Calculations on rhombohedral MgLu2TiO6 in R-3 with PET-OMAD-S (machine-learned potential) yield an elastic constant C44 of 60.89 GPa, a Poisson's ratio (Hill average) of 0.284, a longitudinal speed of sound in a polycrystal of 5.405 km/s, a transverse speed of sound in a polycrystal of 2.969 km/s and an elastic Debye temperature of 434.1 K. Calculations on tetragonal EuRhGa in P4/nmm with MACE-MPA-0 (machine-learned potential) yield an elastic constant C44 of 21.70 GPa, a Poisson's ratio (Hill average) of 0.279, a longitudinal speed of sound in a polycrystal of 3.287 km/s, a transverse speed of sound in a polycrystal of 1.819 km/s and an elastic Debye temperature of 214.6 K. Calculations on BeZn3S4 in P-43m with LDA yield an elastic constant C44 of 57.95 GPa, a Poisson's ratio (Hill average) of 0.294, a longitudinal speed of sound in a polycrystal of 6.064 km/s, a transverse speed of sound in a polycrystal of 3.275 km/s and an elastic Debye temperature of 420.8 K. Calculations on Rb2TaSCl5 in I4mm with PET-MAD-S 1.6+D3(BJ) (machine-learned potential) yield an elastic constant C44 of 10.65 GPa, a Poisson's ratio (Hill average) of 0.293, a longitudinal speed of sound in a polycrystal of 2.808 km/s, a transverse speed of sound in a polycrystal of 1.519 km/s and an elastic Debye temperature of 167.3 K. Calculations on trigonal Ru2CuAl3 in P3m1 with PET-MAD-S 1.6 (machine-learned potential) yield an elastic constant C44 of 76.82 GPa, a Poisson's ratio (Hill average) of 0.257, a longitudinal speed of sound in a polycrystal of 6.343 km/s, a transverse speed of sound in a polycrystal of 3.626 km/s and an elastic Debye temperature of 498.9 K. Calculations on rhombohedral CdAlBiS in R3m with MACE-MPA-0+D3(BJ) (machine-learned potential) yield an elastic constant C44 of 14.64 GPa, a Poisson's ratio (Hill average) of 0.380, a longitudinal speed of sound in a polycrystal of 3.680 km/s, a transverse speed of sound in a polycrystal of 1.622 km/s and an elastic Debye temperature of 179.2 K. With LDA, we obtain for Ir2Si in Fm-3m an elastic constant C44 of 46.50 GPa, a Poisson's ratio (Hill average) of 0.378, a longitudinal speed of sound in a polycrystal of 4.961 km/s, a transverse speed of sound in a polycrystal of 2.200 km/s and an elastic Debye temperature of 304.2 K. Calculations on NaAsS2 in R-3m with PET-OMat-S (machine-learned potential) yield an elastic constant C44 of 25.92 GPa, a Poisson's ratio (Hill average) of 0.247, a longitudinal speed of sound in a polycrystal of 5.249 km/s, a transverse speed of sound in a polycrystal of 3.043 km/s and an elastic Debye temperature of 366.9 K.